Simulation summary

crystal & case & functional & energy of zero-point vibrations [eV] & vibrational wavenumber in the harmonic approximation [cm⁻¹] \\
\hline
gaseous LiF⁺ & doublet, cation of: lithium fluoride & ωB97X-D3(BJ) & 0.017 & 279 \\